Simulation summary

Cs5CuBi2 (space group R-3m, #166) by HSE06 -> lattice parameter along the a axis 6.593 Å, lattice parameter c 30.41 Å, density 4.987 g/cm3, average nearest-neighbour interatomic distance 3.441 Å, average distance between Cs and its 8 nearest neighbours 4.073 Å